Simulation summary

| Compound | Space group | Theory | Formation energy [eV/atom] |
|---|---|---|---|
| In₂TeSe | Pmn2₁ | MACE-MPA-0+D3(BJ) (machine-learned potential) | -0.4 |
| Pt₃NiSi₄ | Pm | PET-OMat-S (machine-learned potential) | -0.6 |